Calculated properties

the gas-phase dissociative electron attachment e⁻ + GeH2Et → GeHEt⁻ + H by CCSD(T)//ωB97X-D3(BJ) (remark: not checked against measurements) → thermochemical reaction threshold ΔE(0 K) 1.56 eV
Ru (0001), bare, reaction AlMe3 → AlMe2* + Me* (AlMe3 = trimethylaluminium) at a full inhibitor layer of butanethiol (bound by BuSH → C4H9S* + ½ H2; 5.7 per nm²), 1.57 nm² cell by rev-vdW-DF2//r²SCAN+rVV10 (remark: not checked against measurements; the inhibitors move aside, over an unknown barrier) → E(adsorbed products) − E(separated reactants) 0.44 eV